Simulation summary

When Mo2WSe3Te3 (space group Cm, no. 8) is calculated with MS2, the calculated band-gap energy is 0.86 eV.
We ran DFT-PBEsol on CoNiSe4(110) (space group P2/m, no. 10) (11.6 Å thick) and found that its D(E) averaged from about 0.2 eV below to about 0.2 eV above EF is 0.699 states/eV per atom.